Computed values

| crystal | symmetry | system | theory | remark | result |
|---|---|---|---|---|---|
| MgZrSb2 | #164 | (10-10) facet, 10.6 Å slab | PBEsol | - | computed band gap 0.00 eV |
| cubic Y2O3 | Ia-3 | Pd substituting for Y (site 1 of 2), 1 in 16 | DSH | - | computed gap between filled and empty levels 4.259 eV; net spin moment of the cell 1 μB; largest spin moment on one atom 0.671 μB |
| TaRu | - | (010) film, approx. thickness 10 Å, Co instead of the outermost Ru | PBEsol | - | work function 5.02 eV |
| Zn3In | Cmcm | (010) surface, 12.6 Å film | PBEsol | - | mean distance to the nearest neighbour 2.618 Å; distance between the film's outermost nuclei 11.15 Å; shortest distance between two atoms 2.528 Å |
| CsRbTlSb | #44 | (010) facet, 6.2 Å slab | PBEsol | - | computed band gap 0.33 eV |
| V2Si2O7 | #227 | - | PBEsol+DMFT | - | largest lasting moment of a d shell in the paramagnet 1.983 μB; largest instantaneous moment of a d shell 2.159 μB |
| ScMo2In4 | #139 | - | MS0 | - | density of states within about 0.4 eV of the Fermi level 0.545 states/eV per atom |
| BaGa | #139 | (100) facet, 14.6 Å slab | HSE06 | doubtful: it includes the strain energy of another functional's geometry | surface energy 0.64 J/m² |
| Ta4NbMo | #123 | - | r²SCAN | - | density of states within about 0.4 eV of the Fermi level 1.106 states/eV per atom |
| SiTe2 | - | neutral Te vacancy (VTe) (site 2 of 2) in a sheet, cell size N_atoms = 24 | LDA | - | electron affinity 3.84 eV |
| FeWO4Cl | #129 | sheet, number of layers: 2 | HISS | not the ground state | computed band gap 3.76 eV |
| MgPb2SSe2 | #44 | (100) facet, 10.2 Å slab | vdW-DF3-opt2 | - | electron affinity 4.26 eV |
| Li4SeO5 | #15 | (001) facet, 15.5 Å slab | PBEsol | - | electron affinity 2.82 eV |
| AuCuSn2 | R-3 | (11-20) surface, 3.7 Å film | r2SCAN+SOC | - | work function 4.50 eV |
| Zr5In3 | #193 | neutral interstitial O (O_{i}), 32-atom host supercell, In-rich regime | SevenNet-0 (machine-learned potential) | - | formation energy -4.53 eV |
| Li2CaAg2As2 | #166 | (10-11) facet, 3.7 Å slab | SCAN+rVV10 | doubtful: it includes the strain energy of another functional's geometry | surface energy 1.10 J/m² |
| PdAg4Zn5 | #123 | (101) facet, 9.1 Å slab | PBEsol | - | density of states within about 0.2 eV of the Fermi level 0.317 states/eV per atom |
| antifluorite Mg2C | - | Pd substituting for Mg (PdMg), 1 out of 32 | r²SCAN | - | lattice constant a 5.422 Å; mean distance from the doped site to its 4 nearest neighbours 2.464 Å; change in volume per atom 0.008 % |
| Ta4AlC3 | P63/mmc | W substituting for Ta (3-fold site), 12.5% W | PBEsol | - | density of states within about 0.4 eV of the Fermi level 0.338 states/eV per atom |
| ordered Zr0.4Ti0.6N | #71 | (010) facet, 8.8 Å slab | LDA | doubtful: it includes the strain energy of another functional's geometry | surface energy 1.77 J/m² |
| In3Ga5Al2P6As4 | C2 | - | optB88-vdW | doubtful: it includes the strain energy of another functional's geometry | formation energy -0.36 eV per atom |
| MgCd2Se3 | #1 | Cl substituting for Se (ClSe) (site 1 of 6), 1 out of 12 | LDA | - | computed widest gap near the Fermi level 0.748 eV; computed gap between filled and empty levels 0.000 eV |
| Zr2NbCN2 | #164 | - | HSEsol | - | density of states within about 0.4 eV of the Fermi level 0.251 states/eV per atom |
| RbBS3 | P21/c | (001) surface, 5.6 Å film | PBEsol | - | surface energy 0.29 J/m² |